{"compound": "Mo₂ZrO₇", "space_group": "No. 14", "method": "r2SCAN+rVV10", "remark": "the magnetic order is undecided", "net magnetic moment [μB/atom]": 0.20}
{"compound": "Al₂CrMoGe₂", "space_group": "No. 5", "system": "double counting: fixed, bands: pbesol, kelvin: 300", "method": "PBEsol+DMFT at 300 K with a fixed double counting, paramagnetic", "paramagnet's gap by DMFT [eV]": 0.0, "mass enhancement by DMFT": 3.36, "electronic heat capacity coefficient γ by DMFT, per formula unit [mJ/(mol K²)]": 54.6, "paramagnet's largest lasting local moment along one axis by DMFT [μB]": 1.39, "largest instantaneous local moment along one axis by DMFT [μB]": 2.46}
{"compound": "AlLaSi₂", "space_group": "No. 164", "method": "r2SCAN", "shear modulus [GPa]": 42, "Young's modulus [GPa]": 107}
{"compound": "FeNb₂", "space_group": "No. 141", "method": "r2SCAN", "formation energy [eV/atom]": 0.16}
{"compound": "W₂SnZrN₆", "space_group": "No. 1", "method": "r2SCAN+rVV10", "density [g/cm³]": 7.30, "energy above competing phases [meV/atom]": 60, "cohesive energy [eV/atom]": 6.20, "states at Fermi level [per eV per atom]": 0.06}
{"compound": "NaZnBi", "space_group": "F-43m", "method": "vdW-DF-cx", "density [g/cm³]": 6.53, "energy above competing phases [meV/atom]": 52, "states at Fermi level [per eV per atom]": 0.06}
{"compound": "Sn₂Ge₂Sb₅", "space_group": "No. 164", "method": "r2SCAN+rVV10", "formation energy [eV/atom]": 0.02}
{"compound": "NiK₂O₃", "space_group": "No. 15", "method": "r2SCAN", "centre of the filled O p states [eV]": -2.52}
{"compound": "NiLi₂O₂", "space_group": "No. 164", "method": "r2SCAN+U", "gain of a spin spiral over the lowest collinear order [meV per magnetic atom]": 0.0, "twist of the spin spiral [° per nm]": 0, "angle from collinear of the spiral's nearest spins that turn [°]": 0.00}
{"compound": "Ga₇InAs₈", "space_group": "No. 216", "method": "r2SCAN", "bulk modulus [GPa]": 70}
{"compound": "IrBa₂HO₃", "space_group": "No. 71", "method": "r2SCAN", "bulk modulus [GPa]": 115}
{"compound": "CuFeO₅As", "space_group": "No. 15", "method": "HSE06", "calculated band gap [eV]": 3.38}
{"compound": "Cd₂Na₂OTe₂", "space_group": "No. 139", "method": "PBEsol", "volume [Å³/atom]": 23.1}
{"compound": "MoCrSc₂N₅", "space_group": "No. 14", "method": "r2SCAN", "formation energy [eV/atom]": -1.23}
{"compound": "MgSe", "space_group": "No. 82", "system": "without spin polarization", "method": "r2SCAN", "formation energy [eV/atom]": -1.27, "experiment": "MgSe (phase not stated): formation enthalpy = -65.2 kcal/mol (298 K)"}
{"compound": "ZrSnGeO6", "space_group": "P321", "method": "r2SCAN+U+rVV10", "density [g/cm³]": 6.24}